With MACE-MPA-0 (machine-learned potential), we obtain for PtNiSi (space group P-62m) (remark: doubtful: the cell and its end members may not have kept one structure) a ΔE_mix vs. P-62m Pt2Si and P-62m Ni2Si of 28.51 meV atom⁻¹.